With r2SCAN shifted to the HSE06 gap, we obtain for monoclinic Ag2NiCr2S6 (space group C2/m) a RI at 589 nm (along c) of 3.32, a refractive index n along [010] at λ = 589 nm of 3.51 and a refractive index at 589 nm normal to the bc plane of 4.31.

With r2SCAN+rVV10 shifted to the HSE06 gap, we obtain for trigonal Nb3SI6Br (space group P3m1) an index of refraction at 589 nm for light polarized perpendicular to the c-axis of 3.08 and a RI at 589 nm (along c) of 2.34.

With r2SCAN shifted to the HSE06 gap, we obtain for tetragonal AgMg2AlS4 (space group I-42m) an index of refraction at 589 nm for light polarized perpendicular to the c-axis of 2.19 and a RI at 589 nm (along c) of 2.15.

Calculations on trigonal RbAgPtBr6 (space group P312) with r2SCAN+rVV10 shifted to the HSE06 gap yield an index of refraction at 589 nm for light polarized perpendicular to the c-axis of 2.39 and a RI at 589 nm (along c) of 2.12.

Calculations on triclinic C16H28N2O4 (space group P-1) with r2SCAN+rVV10 shifted to the HSE06 gap yield a refractive index at 589 nm for light polarized at 51° to a of 1.57, a refractive index for 589 nm light polarised at an angle of 37° to the b-axis of 1.70 and a n at 589 nm along the indicatrix axis 29° from the crystallographic c axis of 1.74.

With r2SCAN+U shifted to the HSE06 gap, we obtain for triclinic MgFe2(PO4)2 (space group P1) a refractive index at 589 nm for light polarized at 44° to a of 1.71, a refractive index for 589 nm light polarised at an angle of 25° to the b-axis of 1.72 and a refractive index at 589 nm for light polarized at 46° to a of 1.73.

Calculations on triclinic C16H28N10NiO10 (space group P-1) with r2SCAN+rVV10 shifted to the HSE06 gap yield a refractive index at 589 nm for light polarized at 20° to a of 1.58, a refractive index for 589 nm light polarised at an angle of 45° to the b-axis of 1.69 and a refractive index n for 589 nm light polarised in a different direction, also at 45° to [010] of 1.73.

With r2SCAN shifted to the HSE06 gap, we obtain for rhombohedral LiH3F4 (space group R-3c) an index of refraction at 589 nm for light polarized perpendicular to the c-axis of 1.37 and a RI at 589 nm (along c) of 1.30.

Calculations on wolframite InNbO4 with r2SCAN shifted to the HSE06 gap yield a refractive index n along [010] at λ = 589 nm of 2.14, a n at 589 nm along the indicatrix axis 27° from the crystallographic c axis of 2.21 and a refractive index at 589 nm for light polarized at 28° to a of 2.23.

Calculations on monoclinic MgCoBr4 (space group C2/m) with r2SCAN+U+rVV10 shifted to the HSE06 gap yield a refractive index (589 nm, nearly ⊥ bc plane) of 1.93, a n at 589 nm along the indicatrix axis 3° from the crystallographic c axis of 1.97 and a refractive index n along [010] at λ = 589 nm of 1.98.

With r2SCAN shifted to the HSE06 gap, we obtain for orthorhombic Sr2MnN3 (space group Cmce) a refractive index for 589 nm light polarised parallel to the a-axis of 3.58, a refractive index n along [010] at λ = 589 nm of 2.75 and a RI at 589 nm (along c) of 3.14.

With r2SCAN+U shifted to the HSE06 gap, we obtain for monoclinic CsMnF4·2H2O (space group C2/c) a refractive index along c* at a wavelength of 589 nm of 1.45, a refractive index n along [010] at λ = 589 nm of 1.50 and a refractive index for 589 nm light polarised parallel to the a-axis of 1.52.

With r2SCAN+rVV10 shifted to the HSE06 gap, we obtain for monoclinic C12H18BaN8O10 (space group C2) a n at 589 nm along the indicatrix axis 27° from the crystallographic c axis of 1.62, a refractive index n along [010] at λ = 589 nm of 1.72 and a refractive index at 589 nm for light polarized at 41° to a of 1.78.

With r2SCAN+rVV10 shifted to the HSE06 gap, we obtain for RbCaErBr6 (space group P-31c) an index of refraction at 589 nm for light polarized perpendicular to the c-axis of 1.75 and a RI at 589 nm (along c) of 1.74.

With r2SCAN+rVV10 shifted to the HSE06 gap, we obtain for triclinic C28H16N4O2S2 (space group P-1) a refractive index for 589 nm light polarised at an angle of 28° to the b-axis of 1.54, a refractive index at 589 nm for light polarized at 30° to a of 1.15 and a n at 589 nm along the indicatrix axis 27° from the crystallographic c axis of 2.18.

With r2SCAN shifted to the HSE06 gap, we obtain for rhombohedral Li8PtO6 (space group R-3) an index of refraction at 589 nm for light polarized perpendicular to the c-axis of 1.95 and a RI at 589 nm (along c) of 1.99.

Calculations on K3NaNp2O9 (space group P-3m1) with r2SCAN shifted to the HSE06 gap with spin–orbit coupling yield an index of refraction at 589 nm for light polarized perpendicular to the c-axis of 2.15 and a RI at 589 nm (along c) of 2.17.

Calculations on hexagonal SrHoSi4N7 (space group P6_3mc) with r2SCAN shifted to the HSE06 gap yield an index of refraction at 589 nm for light polarized perpendicular to the c-axis of 2.15 and a RI at 589 nm (along c) of 2.17.

Calculations on monoclinic KFe2I8 (space group C2/m) with r2SCAN+U+rVV10 shifted to the HSE06 gap yield a refractive index (589 nm, nearly ⊥ bc plane) of 2.21, a refractive index n along [010] at λ = 589 nm of 2.47 and a n at 589 nm along the indicatrix axis 4° from the crystallographic c axis of 3.09.

With r2SCAN shifted to the HSE06 gap, we obtain for monoclinic YGeF7 (space group P2_1) a refractive index at 589 nm for light polarized at 28° to a of 1.45, a refractive index n along [010] at λ = 589 nm of 1.45 and a n at 589 nm along the indicatrix axis 40° from the crystallographic c axis of 1.47.

With r2SCAN+rVV10 shifted to the HSE06 gap, we obtain for trigonal CsPmGeBr6 (space group P312) an index of refraction at 589 nm for light polarized perpendicular to the c-axis of 1.97 and a RI at 589 nm (along c) of 1.92.

Calculations on BaMoO3 (space group C2221) with r2SCAN+U shifted to the HSE06 gap yield a refractive index for 589 nm light polarised parallel to the a-axis of 2.25, a refractive index n along [010] at λ = 589 nm of 2.21 and a RI at 589 nm (along c) of 2.72.

With r2SCAN+rVV10 shifted to the HSE06 gap, we obtain for rhombohedral CsLi2ScI6 (space group R-3) an index of refraction at 589 nm for light polarized perpendicular to the c-axis of 1.97 and a RI at 589 nm (along c) of 1.94.

Calculations on monoclinic SnON (space group C2/m) with r2SCAN+rVV10 shifted to the HSE06 gap yield a RI at 589 nm (along c) of 2.14, a refractive index at 589 nm normal to the bc plane of 2.32 and a refractive index n along [010] at λ = 589 nm of 2.38.